DFT results

1. ordered Sc0.75Ga0.25N [No. 221]: r2SCAN+rVV10 formation enthalpy -1.7 eV per atom
2. Hf3MnN [No. 63]: r²SCAN maximum local magnetic moment 3.44 μB, saturation magnetization 0.00 T, abs(P(EF)) 0.00 %, energy change from FM to the most stable non-FM ordering -55 meV per magnetic atom
3. Ti4CO (1 0 1) [No. 109]: r²SCAN surface energy σ 2.1 J/m²
4. Sr3ZnON2 [No. 123]: r2SCAN+rVV10 volume per atom 18 A^3/atom